First-principles data

When MnNi$_7$ (space group No. 166) is calculated with PET-OMat-S (machine-learned potential), the formation energy is -0.06 eV per atom.
We ran rev-vdW-DF2 on ScAl$_3$B$_2$N$_6$ (space group No. 156) (at a pressure of 10 GPa) and found that its conduction-band effective mass is 0.95 m0.
We ran PET-OMat-S (machine-learned potential) on Ga$_6$NP$_5$ (space group No. 156) (+0.5% (0001) biaxial strain) and found that its E$_{strain}$ is 0.547 meV per atom and its mean in-plane stress σ$_∥$ (positive = tensile) is 0.897 GPa.
We ran PET-OMat-S (machine-learned potential) on Ta2TiSi3C6 (space group P3m1) (+3% biaxial strain in the (11-20) plane, other dimensions held) and found that its E$_{strain}$ is 29.59 meV per atom and its mean in-plane stress σ$_∥$ (positive = tensile) is 12.16 GPa.
We ran GGA-PBEsol on MoCo$_7$ (space group No. 187) and found that its mean atomic volume is 10.7 A^3/atom.
When Sr$_2$Bi$_2$S$_7$ (space group No. 74) is calculated with HSE06 (remark: doubtful), the mean density of states in a window of roughly ±0.4 eV centred on E$_F$ is 0.201 states/eV per atom.
We ran GGA-PBEsol on Y3Sc3RhPbSi (space group P-6) (-3.6% biaxial strain in the (0001) plane, other dimensions held) and found that its E$_{strain}$ is 35.79 meV per atom and its mean in-plane stress σ$_∥$ (positive = tensile) is -7.290 GPa.
We ran PET-MAD-S 1.6 (machine-learned potential) on vacancy-ordered double perovskite Cs2PtCl6 (space group Fm-3m) (-0.8% uniaxial strain along [110]) and found that its E$_{strain}$ is 0.134 meV per atom and its axial stress under uniaxial loading (tensile positive) is -0.163 GPa.